Computed values

Crystal, Theory, Remark, Vacuum WF of the gate electrode with the dielectric removed [eV], Unrelaxed W_sep [J/m²]
crystalline Ru3Os on amorphous Al2O3, r²SCAN, a learned potential made the glass, 5.051, 1.292
"crystalline Ta3HfC4–a-Al2O3 interface, with 2 interfacial O atoms per nm²", r²SCAN, a learned potential made the glass, 5.332, 3.183
crystalline Ti3NbC4–a-Al2O3 interface, r²SCAN, a learned potential made the glass, 3.935, 1.183
Tc3Co on amorphous HfO2, r²SCAN, a learned potential made the glass, 4.277, 2.499